Simulation summary

When a chemisorbed O atom on cyclopentadienyl-modified Ru(0001) (1.3 ligands/nm²) (surface cell area 1.59 nm²) is calculated with rev-vdW-DF2, the shortest bond from adsorbate O to surface Ru is 2.00 Å.